Calculated properties

Within PBEsol on HSE06 geometries, an oxygen self-interstitial in sapphire (alumina) (charge -1, spin 1/2, about C2 symmetry, nucleus: Al with 6 O at 1.86 to 1.99 Å, 2.78 Å from the atom with the most spin, mean of 2 alike) (remark: this charge is never the stable one; the isotropic part lacks core polarization) is found to have an isotropic ²⁷Al hyperfine coupling a of -0.56 MHz and an axial ²⁷Al hyperfine coupling b (A∥ = a + 2b) of 0.52 MHz. Within HSE06 hybrid DFT, a vacancy of N in wurtzite AlN (P63mc) (charge -2, spin 1/2, about Cs symmetry, nucleus: Al with 4 N at 1.86 to 1.90 Å, 5.24 Å from the atom with the most spin, mean of 2 alike) (remark: the isotropic part lacks core polarization) is found to have an isotropic ²⁷Al hyperfine coupling a of 28.7 MHz and an axial ²⁷Al hyperfine coupling b (A∥ = a + 2b) of 1.70 MHz. Within HSE06 hybrid DFT, the complex formed by substitutional carbon on the nitrogen site and substitutional aluminum on the silicon site in β-silicon nitride (P6_3/m) (charge +1, spin 1/2, on the N site with 3 Si at a mean 1.73 Å, about C1 symmetry, nucleus: Al with 3 N at 1.78 to 1.79 Å and 1 C at 2.26 Å, part of the defect, 2.26 Å from the atom with the most spin) (remark: the isotropic part lacks core polarization) is found to have an isotropic ²⁷Al hyperfine coupling a of 8.78 MHz and an axial ²⁷Al hyperfine coupling b (A∥ = a + 2b) of 9.96 MHz.